r2SCAN meta-GGA gives monoclinic Ga₂InBiS₆ (C2/c, No. 15) a rms displacement at 298 K (Bi, a) of 0.131 Å, a rms displacement at 298 K (Bi, b) of 0.106 Å, a rms displacement at 298 K (Bi, c) of 0.102 Å, a rms displacement at 298 K (In, a) of 0.129 Å, a rms displacement at 298 K (In, b) of 0.124 Å and a rms displacement at 298 K (In, c) of 0.103 Å.

r2SCAN meta-GGA predicts that monoclinic Na₂S₂O₃ (P2₁/c, No. 14) has a rms displacement at 298 K (O, a) of 0.137 Å, a rms displacement at 298 K (O, b) of 0.137 Å and a rms displacement at 298 K (O, c) of 0.141 Å.

r²SCAN+rVV10 gives monoclinic Y₂GeTe₄ (C2/m, No. 12) a rms displacement at 298 K (Y, a) of 0.126 Å, a rms displacement at 298 K (Y, b) of 0.105 Å, a rms displacement at 298 K (Y, c) of 0.102 Å, a rms displacement at 298 K (Ge, a) of 0.151 Å, a rms displacement at 298 K (Ge, b) of 0.167 Å and a rms displacement at 298 K (Ge, c) of 0.154 Å.

r2SCAN meta-GGA predicts that tetragonal ZnK₂P₂O₇ (P4₂/mnm, No. 136) has a rms displacement at 298 K (K, c) of 0.110 Å, a rms displacement at 298 K (K, perpendicular to c) of 0.128 Å, a rms displacement at 298 K (Zn, c) of 0.107 Å, a rms displacement at 298 K (Zn, perpendicular to c) of 0.088 Å, a rms displacement at 298 K (P, c) of 0.086 Å and a rms displacement at 298 K (P, perpendicular to c) of 0.082 Å.

r²SCAN+rVV10 predicts that orthorhombic HgAgSI (P2₁2₁2₁, No. 19) has a rms displacement at 298 K (S, a) of 0.151 Å, a rms displacement at 298 K (S, b) of 0.182 Å, a rms displacement at 298 K (S, c) of 0.179 Å, a rms displacement at 298 K (I, a) of 0.174 Å, a rms displacement at 298 K (I, b) of 0.167 Å and a rms displacement at 298 K (I, c) of 0.178 Å.

r2SCAN meta-GGA predicts that monoclinic ZnGeN₂ (P2₁/c, No. 14) has a rms displacement at 298 K (N, a) of 0.069 Å, a rms displacement at 298 K (N, b) of 0.067 Å and a rms displacement at 298 K (N, c) of 0.066 Å.

r2SCAN meta-GGA predicts that tetragonal Ni₂Zr₉P₄ (P4/mbm, No. 127) has a rms displacement at 298 K (Zr, c) of 0.069 Å, a rms displacement at 298 K (Zr, perpendicular to c) of 0.066 Å, a rms displacement at 298 K (Ni, c) of 0.091 Å, a rms displacement at 298 K (Ni, perpendicular to c) of 0.071 Å, a rms displacement at 298 K (P, c) of 0.067 Å and a rms displacement at 298 K (P, perpendicular to c) of 0.067 Å.

r²SCAN+U gives trigonal MnBa₃Sb₂O₉ (P3̄m1, No. 164) a rms displacement at 298 K (Ba, c) of 0.076 Å, a rms displacement at 298 K (Ba, perpendicular to c) of 0.075 Å, a rms displacement at 298 K (Mn, c) of 0.070 Å, a rms displacement at 298 K (Mn, perpendicular to c) of 0.069 Å, a rms displacement at 298 K (Sb, c) of 0.052 Å and a rms displacement at 298 K (Sb, perpendicular to c) of 0.052 Å.

r²SCAN+U gives monoclinic TiFe₂O₅ (C2/c, No. 15) a rms displacement at 298 K (O, a) of 0.076 Å, a rms displacement at 298 K (O, b) of 0.071 Å and a rms displacement at 298 K (O, c) of 0.075 Å.

r²SCAN+rVV10 gives rhombohedral DyRbS₂ (R3̄m, No. 166) a rms displacement at 298 K (Rb, c) of 0.107 Å, a rms displacement at 298 K (Rb, perpendicular to c) of 0.127 Å, a rms displacement at 298 K (Dy, c) of 0.092 Å, a rms displacement at 298 K (Dy, perpendicular to c) of 0.081 Å, a rms displacement at 298 K (S, c) of 0.092 Å and a rms displacement at 298 K (S, perpendicular to c) of 0.090 Å.

r²SCAN+rVV10 predicts that tetragonal CdTl₂CsCl₅ (I4/mcm, No. 140) has a rms displacement at 298 K (Cs, c) of 0.217 Å, a rms displacement at 298 K (Cs, perpendicular to c) of 0.151 Å, a rms displacement at 298 K (Tl, c) of 0.164 Å, a rms displacement at 298 K (Tl, perpendicular to c) of 0.226 Å, a rms displacement at 298 K (Cd, c) of 0.136 Å and a rms displacement at 298 K (Cd, perpendicular to c) of 0.171 Å.

r2SCAN meta-GGA predicts that triclinic Sr₂BaSi₃O₉ (P1̄, No. 2) has a rms displacement at 298 K (Si, a) of 0.078 Å, a rms displacement at 298 K (Si, b) of 0.078 Å, a rms displacement at 298 K (Si, c) of 0.075 Å, a rms displacement at 298 K (O, a) of 0.100 Å, a rms displacement at 298 K (O, b) of 0.102 Å and a rms displacement at 298 K (O, c) of 0.093 Å.

r2SCAN meta-GGA predicts that orthorhombic ZnSm₂BaO₅ (Pnma, No. 62) has a rms displacement at 298 K (Ba, a) of 0.093 Å, a rms displacement at 298 K (Ba, b) of 0.092 Å, a rms displacement at 298 K (Ba, c) of 0.100 Å, a rms displacement at 298 K (Sm, a) of 0.062 Å, a rms displacement at 298 K (Sm, b) of 0.065 Å and a rms displacement at 298 K (Sm, c) of 0.064 Å.

r²SCAN+U predicts that NiSbF5 (P-1) has a rms displacement at 298 K (Ni, a) of 0.104 Å, a rms displacement at 298 K (Ni, b) of 0.094 Å, a rms displacement at 298 K (Ni, c) of 0.098 Å, a rms displacement at 298 K (Sb, a) of 0.112 Å, a rms displacement at 298 K (Sb, b) of 0.135 Å and a rms displacement at 298 K (Sb, c) of 0.110 Å.

r2SCAN meta-GGA gives CuScOTe (P4/nmm) a rms displacement at 298 K (Te, c) of 0.094 Å and a rms displacement at 298 K (Te, perpendicular to c) of 0.111 Å.

r2SCAN meta-GGA predicts that Zr2MoO4(PO4)2 (Pbcn) has a rms displacement at 298 K (Zr, a) of 0.076 Å, a rms displacement at 298 K (Zr, b) of 0.075 Å, a rms displacement at 298 K (Zr, c) of 0.075 Å, a rms displacement at 298 K (Mo, a) of 0.105 Å, a rms displacement at 298 K (Mo, b) of 0.072 Å and a rms displacement at 298 K (Mo, c) of 0.070 Å.

r2SCAN meta-GGA predicts that paracelsian (Al₂BaSi₂O₈) has a rms displacement at 298 K (Ba, a) of 0.087 Å, a rms displacement at 298 K (Ba, b) of 0.088 Å, a rms displacement at 298 K (Ba, c) of 0.103 Å, a rms displacement at 298 K (Al, a) of 0.075 Å, a rms displacement at 298 K (Al, b) of 0.072 Å and a rms displacement at 298 K (Al, c) of 0.077 Å.

r²SCAN+U predicts that monoclinic FeMgGe₂O₆ (C2/c, No. 15) has a rms displacement at 298 K (Ge, a) of 0.062 Å, a rms displacement at 298 K (Ge, b) of 0.067 Å, a rms displacement at 298 K (Ge, c) of 0.062 Å, a rms displacement at 298 K (O, a) of 0.080 Å, a rms displacement at 298 K (O, b) of 0.081 Å and a rms displacement at 298 K (O, c) of 0.076 Å.

r²SCAN+rVV10 gives SbBrO2F6 (P2/c) a rms displacement at 298 K (Sb, a) of 0.115 Å, a rms displacement at 298 K (Sb, b) of 0.132 Å, a rms displacement at 298 K (Sb, c) of 0.125 Å, a rms displacement at 298 K (Br, a) of 0.125 Å, a rms displacement at 298 K (Br, b) of 0.137 Å and a rms displacement at 298 K (Br, c) of 0.143 Å.

r2SCAN meta-GGA gives YCuS2 (P2/m) a rms displacement at 298 K (Y, a) of 0.094 Å, a rms displacement at 298 K (Y, b) of 0.076 Å, a rms displacement at 298 K (Y, c) of 0.080 Å, a rms displacement at 298 K (Cu, a) of 0.100 Å, a rms displacement at 298 K (Cu, b) of 0.114 Å and a rms displacement at 298 K (Cu, c) of 0.139 Å.

r2SCAN meta-GGA gives langasite-type NbAl₃Ca₃Si₂O₁₄ a rms displacement at 298 K (Ca, c) of 0.085 Å, a rms displacement at 298 K (Ca, perpendicular to c) of 0.103 Å, a rms displacement at 298 K (Al, c) of 0.070 Å, a rms displacement at 298 K (Al, perpendicular to c) of 0.076 Å, a rms displacement at 298 K (Nb, c) of 0.060 Å and a rms displacement at 298 K (Nb, perpendicular to c) of 0.071 Å.

r2SCAN meta-GGA gives tetragonal Pt₄Zr₂HfSb₄ (I4̄2m, No. 121) a rms displacement at 298 K (Sb, c) of 0.071 Å and a rms displacement at 298 K (Sb, perpendicular to c) of 0.072 Å.

r²SCAN+rVV10 gives BaZnS2 (Pnma) a rms displacement at 298 K (S, a) of 0.136 Å, a rms displacement at 298 K (S, b) of 0.100 Å and a rms displacement at 298 K (S, c) of 0.104 Å.

r2SCAN meta-GGA predicts that hexagonal PtMgPr (P6̄2m, No. 189) has a rms displacement at 298 K (Pr, c) of 0.097 Å, a rms displacement at 298 K (Pr, perpendicular to c) of 0.098 Å, a rms displacement at 298 K (Mg, c) of 0.104 Å, a rms displacement at 298 K (Mg, perpendicular to c) of 0.105 Å, a rms displacement at 298 K (Pt, c) of 0.093 Å and a rms displacement at 298 K (Pt, perpendicular to c) of 0.106 Å.

r2SCAN meta-GGA gives rhombohedral Sr₃LiSbO₆ (R3̄c, No. 167) a rms displacement at 298 K (Li, c) of 0.124 Å, a rms displacement at 298 K (Li, perpendicular to c) of 0.205 Å, a rms displacement at 298 K (Sr, c) of 0.077 Å, a rms displacement at 298 K (Sr, perpendicular to c) of 0.078 Å, a rms displacement at 298 K (Sb, c) of 0.059 Å and a rms displacement at 298 K (Sb, perpendicular to c) of 0.059 Å.

r²SCAN+rVV10 gives orthorhombic Sr₃GeTe₄ (Pmn2₁, No. 31) a rms displacement at 298 K (Sr, a) of 0.114 Å, a rms displacement at 298 K (Sr, b) of 0.117 Å, a rms displacement at 298 K (Sr, c) of 0.117 Å, a rms displacement at 298 K (Ge, a) of 0.221 Å, a rms displacement at 298 K (Ge, b) of 0.142 Å and a rms displacement at 298 K (Ge, c) of 0.142 Å.

r²SCAN+U gives tetragonal CrFeMgO₄ (P4₁22, No. 91) a rms displacement at 298 K (Mg, c) of 0.070 Å, a rms displacement at 298 K (Mg, perpendicular to c) of 0.070 Å, a rms displacement at 298 K (Fe, c) of 0.067 Å, a rms displacement at 298 K (Fe, perpendicular to c) of 0.066 Å, a rms displacement at 298 K (Cr, c) of 0.057 Å and a rms displacement at 298 K (Cr, perpendicular to c) of 0.058 Å.

r2SCAN meta-GGA gives tetragonal ordered Rb₀.₂₅Na₀.₇₅Li₃SiO₄ (I4/m, No. 87) a rms displacement at 298 K (Si, c) of 0.070 Å, a rms displacement at 298 K (Si, perpendicular to c) of 0.070 Å, a rms displacement at 298 K (O, c) of 0.086 Å and a rms displacement at 298 K (O, perpendicular to c) of 0.093 Å.

r2SCAN meta-GGA gives tetragonal Cu₂AgSbS₄ (I4̄2m, No. 121) a rms displacement at 298 K (S, c) of 0.118 Å and a rms displacement at 298 K (S, perpendicular to c) of 0.111 Å.

r2SCAN meta-GGA gives monoclinic VAsO₄ (P2₁/c, No. 14) a rms displacement at 298 K (V, a) of 0.073 Å, a rms displacement at 298 K (V, b) of 0.071 Å, a rms displacement at 298 K (V, c) of 0.082 Å, a rms displacement at 298 K (As, a) of 0.062 Å, a rms displacement at 298 K (As, b) of 0.072 Å and a rms displacement at 298 K (As, c) of 0.076 Å.

r²SCAN+U predicts that orthorhombic TiMnO₃ (Cmcm, No. 63) has a rms displacement at 298 K (O, a) of 0.117 Å, a rms displacement at 298 K (O, b) of 0.113 Å and a rms displacement at 298 K (O, c) of 0.114 Å.

r²SCAN+U predicts that Sr5Mn3O12F (P63/m) has a rms displacement at 298 K (Sr, c) of 0.086 Å, a rms displacement at 298 K (Sr, perpendicular to c) of 0.099 Å, a rms displacement at 298 K (Mn, c) of 0.081 Å, a rms displacement at 298 K (Mn, perpendicular to c) of 0.079 Å, a rms displacement at 298 K (O, c) of 0.111 Å and a rms displacement at 298 K (O, perpendicular to c) of 0.120 Å.